Computed values

1. amorphous InGaZnO4 of low density (5.24 g/cm³), Zn atom (bonded to 3 O; 3.87 Å from the defect) at interstitial H (charge -1; as H on metal; nearest metals Zn at 1.6 Å, Zn at 1.8 Å, Zn at 3.3 Å, Ga at 3.4 Å and Ga at 3.7 Å): LAK on r2SCAN geometries (remark: such values missed their lab check; a learned potential made the glass; usually not the lowest form at this charge) quadrupole coupling C_Q of ⁶⁷Zn 47.8 MHz